Computed values

(1 0 0)-oriented ordered In0.8Al0.2P0.4As0.6 surface (C2), 14.0-Å-thick slab by DFT (PBEsol) => E_surf 0.87 J/m2
(0 1 0)-oriented ordered Mg0.6Zn0.4O surface (Immm), 8.6-Å-thick slab by rigid-ion Morse (force field) => E_surf 1.07 J/m2
MgO (Fm-3m), (110) surface, 8.9 Å film by r2SCAN meta-GGA (remark: doubtful: it includes the strain energy of another functional's geometry) => E_surf 2.49 J/m2; vs observed: MgO (Fm-3m): mean surface energy 1 J/m² (298 K, in vacuum)
(11-20)-oriented delafossite AlAgO2 surface (R-3m), 8.6-Å-thick slab by SevenNet-l3i5 (machine-learned potential) => E_surf 1.03 J/m2
(1 1 0)-oriented rock salt BaS surface, 15.7-Å-thick slab by PET-OMat-S (machine-learned potential) => E_surf 0.65 J/m2
(1 0 1)-oriented Ni2B surface (I4/mcm), 6.5-Å-thick slab by DFT (PBE) => E_surf 2.24 J/m2
(1 1 0)-oriented Ge2N2O surface (Cmc2_1), 4.9-Å-thick slab by vdW-DF-cx (remark: doubtful: it includes the strain energy of another functional's geometry) => E_surf 1.40 J/m2
(0 1 0)-oriented ordered YGa0.5Al0.5N2 surface (Cm), 7.0-Å-thick slab by DFT (PBEsol) => E_surf 0.89 J/m2
Sc2In (P63/mmc), (10-10) surface, 8.6 Å film by DFT (PBEsol) => E_surf 1.43 J/m2
(0 1 0)-oriented ZnPd2 surface (Pnma), 6.3-Å-thick slab by PET-OMat-S (machine-learned potential) => E_surf 1.30 J/m2
(11-20)-oriented ZnCuSe2 surface (R3m), 5.9-Å-thick slab by DFT (PBE) => E_surf 0.41 J/m2
(0 0 1)-oriented rock salt ZrN surface, 9.2-Å-thick slab by DFT (PBE) => E_surf 1.44 J/m2
(1 1 0)-oriented FeCo surface (Pm-3m), 3.9-Å-thick slab by DFT (PBEsol) (remark: doubtful: the cells may differ in a second way, such as a distortion that only some of them made, so their differences needn't come from the stated change) => E_surf 2.71 J/m2
FeAsS (P21/c), (010) surface, 11.2 Å film by DFT (PBEsol) (remark: doubtful) => E_surf 1.49 J/m2
(1 0 0)-oriented ordered Ga0.2Al0.8P0.6As0.4 surface (Imm2), 7.9-Å-thick slab by PET-OMAD-S (machine-learned potential) => E_surf 0.88 J/m2
(10-10)-oriented wurtzite HgTe surface (P6_3mc), 12.0-Å-thick slab by PET-MAD-S 1.6 (machine-learned potential) => E_surf 0.16 J/m2
(1 1 1)-oriented bcc Tl surface, 16.1-Å-thick slab by RPBE (remark: doubtful: it includes the strain energy of another functional's geometry) => E_surf 0.11 J/m2; vs observed: Tl (phase not stated): mean surface energy 0.562 J/m² (525 to 559 K)
(0 0 1)-oriented MoSi2-type Ni2Ta surface, 15.6-Å-thick slab by DFT (PBE) (remark: doubtful: it includes the strain energy of another functional's geometry) => E_surf 2.39 J/m2
(10-10)-oriented AlAu2Mg surface (P6_3/mmc), 3.8-Å-thick slab by r2SCAN+D3(BJ)-ATM (remark: doubtful: it includes the strain energy of another functional's geometry) => E_surf 1.52 J/m2
(0 0 1)-oriented MnP-type IrSi surface, 6.3-Å-thick slab by DFT-LDA (remark: doubtful: it includes the strain energy of another functional's geometry) => E_surf 2.73 J/m2
(0 1 0)-oriented Sn2Nb surface (Fddd), 5.0-Å-thick slab by PET-MAD-S 1.6 (machine-learned potential) => E_surf 1.09 J/m2
(11-20)-oriented NiCoSi4 surface (R-3m), 3.8-Å-thick slab by PET-OMat-S (machine-learned potential) => E_surf 1.45 J/m2
TiClF (P63/mmc), (11-20) surface, 4.0 Å film by DFT-LDA => E_surf 0.38 J/m2
(1 0 1)-oriented tetragonal Fe2BaAs2 surface (I4/mmm), 7.6-Å-thick slab by r2SCAN meta-GGA (remark: doubtful: it includes the strain energy of another functional's geometry) => E_surf 1.22 J/m2
(11-20)-oriented ordered PbS0.6Te0.4 surface (R-3m), 4.3-Å-thick slab by PET-MAD-S 1.6 (machine-learned potential) => E_surf 0.20 J/m2
(11-20)-oriented ordered Cd0.5Zn0.5O surface (R3m), 5.1-Å-thick slab by DFT (PBE) => E_surf 0.69 J/m2
(1 1 0)-oriented WNbC2 surface (P4/mmm), 8.8-Å-thick slab by optB86b-vdW (remark: doubtful: it includes the strain energy of another functional's geometry) => E_surf 1.58 J/m2
(11-20)-oriented wurtzite AlAs surface, 4.0-Å-thick slab by RPBE+D3 (remark: doubtful: it includes the strain energy of another functional's geometry) => E_surf 0.72 J/m2
(11-20)-oriented gamma-MoC surface (P-6m2), 7.3-Å-thick slab by DFT (PBE) => E_surf 3.33 J/m2
(1 0 0)-oriented BiLiSeTe surface (Pmn2_1), 6.7-Å-thick slab by optB88-vdW (remark: doubtful: it includes the strain energy of another functional's geometry) => E_surf 0.48 J/m2
SnO2 (P3221), (0001) surface, 10.4 Å film by MACE-MPA-0 (machine-learned potential) => E_surf 0.35 J/m2
(1 1 0)-oriented SrB6 surface (Pm-3m), 8.9-Å-thick slab by PBEsol+D3 (remark: doubtful: it includes the strain energy of another functional's geometry) => E_surf 3.25 J/m2